Computed values

K2PtC2 (P-3m1) (+2% biaxial strain in the (0001) plane) was studied in GLLB-SC (remark: doubtful: the differences between the cells may be largely numerical noise or rounding), where its average electron effective mass equals 0.36 m_e.
Within DFT-LDA, ilmenite-type potassium metaantimonate (+2.25% shear strain between [0001] and [11-20]) is found to have an average electron effective mass of 0.43 m_e.
Pb4HfZrSn2O12 (Amm2) (-0.5% biaxial strain in the (100) plane) was studied in DFT (PBEsol), where its average electron effective mass equals 0.34 m_e.
Within DFT (PBEsol), LiNaTe (Pnma, #62) is found to have an average electron effective mass of 0.20 m_e.
Within GLLB-SC, AlBiO3 (R3m, #160) is found to have an average electron effective mass of 0.37 m_e.
Sc5B2N7 (C2/m, #12) was studied in DFT (PBEsol) (remark: doubtful), where its average electron effective mass equals 0.83 m_e.
Al3As2Sb (P3m1, #156) was studied in DFT (PBEsol), where its average electron effective mass equals 0.19 m_e.
Mg2CdBeS4 (Cm) was studied in DFT (PBEsol), where its average electron effective mass equals 0.24 m_e.
CaNaBr3 (Pm-3m, #221) was studied in DFT-LDA, where its average electron effective mass equals 0.40 m_e.
Within DFT (PBE), ordered SiS0.5Se1.5 (C2, #5) is found to have an average electron effective mass of 0.56 m_e.
ordered Ca0.5Ba0.5SnO3 (P4/mmm, #123) was studied in DFT (PBE), where its average electron effective mass equals 0.17 m_e.
Within DFT-LDA, hexagonal boron nitride (-1.5% uniaxial strain along [0001]) is found to have an average electron effective mass of 0.49 m_e.
Within rSCAN, lithium bismuthate (R-3, #148) is found to have an average electron effective mass of 0.38 m_e.
Within DFT (PBEsol), ordered Mg0.25Cd0.5Zn0.25S (P3m1, #156) (-1% uniaxial strain along [1-100]) is found to have an average electron effective mass of 0.17 m_e.
HgZnSiSe2S2 (P-4) was studied in optB86b-vdW, where its average electron effective mass equals 0.18 m_e.
ZnBa2N2 (I4/mmm, #139) (-1% biaxial strain in the (100) plane) was studied in DFT-LDA (remark: doubtful: the gap is so narrow that the bands may be inverted), where its average electron effective mass equals 0.83 m_e.
Within DFT-LDA, MgPbSSe (P3m1, #156) is found to have an average electron effective mass of 0.25 m_e.
Ti2SnBa3O9 (P4/mmm, #123) was studied in DFT (PBEsol), where its average electron effective mass equals 0.62 m_e.
Within RPBE, Sc2BiAlO6 (R3) (on the lattice of Sc2InAlO6) is found to have an average electron effective mass of 0.84 m_e.
rutile (titanium dioxide) (+1.5% biaxial strain in the (001) plane, other dimensions held) was studied in DFT (PBE) (remark: doubtful), where its average electron effective mass equals 0.85 m_e. In experiments on unstrained TiO2 (anatase, I41/amd), the electron mass is 1 m_e (single crystal).
Within DFT (PBE), SnHfS3Se (P3m1, #156) (+2.4% uniaxial strain along [1-100], other dimensions held) is found to have an average electron effective mass of 0.48 m_e.
Within r2SCAN+rVV10, CdZrO2Br2 (P4mm) (at 1 GPa) is found to have an average electron effective mass of 0.40 m_e.
C (Fd-3m) (-3% biaxial strain in the (001) plane, other dimensions held) was studied in DFT (r2SCAN), where its average electron effective mass equals 0.37 m_e. Experimentally, unstrained C (diamond, Fd-3m) has an electron mass of 0.386 m_e (single crystal, conductivity, time-resolved cyclotron resonance).
monoclinic HfO2 (P21/c) (+4.5% biaxial strain in the (001) plane) was studied in vdW-DF-cx, where its average electron effective mass equals 1.39 m_e.